Calculated properties

When Ga on Sn's site in rutile SnO2 (P42/mnm) (charge +1, spin 1, about C2v symmetry, nucleus: O with 2 Sn at 2.19 Å and 1 Ga at 2.21 Å, with the most spin, mean of 2 alike) is calculated with HSE, the net p spin on the atom (in its PAW sphere) is 0.721 electrons.

We ran r2SCAN+rVV10 on a freestanding HfO2 membrane with (111) faces and 5 cation layers, derived from the cubic Fm-3m polymorph (with 2 H2O taken up on each face per 44 Å² cell) (remark: not checked against measurements; the film left that phase as it relaxed, and what it became depends on the search; sensitive to the arrangement of H; the k-mesh can miss a band edge) and found that its ionisation energy (mean of both faces) is 6.85 eV, its electron affinity (mean of both faces) is 1.48 eV and its theoretical band gap (counting any surface states) is 5.4 eV.

We ran transition-state theory on r2SCAN+rVV10 on the reaction Mo(cht)(CO)3 → Mo(cht)(CO)2* + CO (Mo(cht)(CO)3 = tricarbonyl(cycloheptatriene)molybdenum) on methylated a-SiO2 representing SiOCH, with surface densities of 2.8 nm⁻² for Si-CH3 and 1.4 nm⁻² for OH (1.45 nm² cell, gas at 10 Pa) (remark: this method missed its lab check on sticking probabilities; one patch of a glass that a learned potential made; the slab may have a lower form; with estimated vibrations) and found that its log10 of the net rate per site in s⁻¹, ignoring competing reactions (150 °C) is -13.1, its log10 of the net rate per site in s⁻¹, ignoring competing reactions (250 °C) is -10.9, its log10 of the net rate per site in s⁻¹, ignoring competing reactions (350 °C) is -9.3 and its log10 of the net rate per site in s⁻¹, ignoring competing reactions (450 °C) is -8.2.

We ran r2SCAN ΔSCF on an O atom (of a hydroxyl; neighbours Ga at 1.84 Å (which has 4 O), In at 2.17 Å (6 O); H at 0.997 Å; 1.0 Å from the defect) at interstitial H (charge +1; as a hydroxyl; nearest metals Zn at 2.4 Å, Ga at 2.4 Å, In at 2.7 Å, Zn at 3.1 Å and In at 3.1 Å) in amorphous multicomponent oxide with In, Ga and Zn cations in a mole ratio of 1:3:2 (remark: a learned potential made the glass; without the cell's charged background, about 0.2 eV higher per unit of positive charge) and found that its core-level O 1s binding-energy shift (relative to its element's mean in the defect-free film) is 1.19 eV.